Calculated properties

We ran DFT-r2SCAN on Ge segregated at the Σ5 (310)[001] symmetric tilt grain boundary in bcc Mo (area per solute atom of 0.78 nm²) (remark: this method missed its lab check) and found that its minimum segregation energy over all sites, relative to a substitutional site in bulk Mo (negative if bound) is -0.63 eV.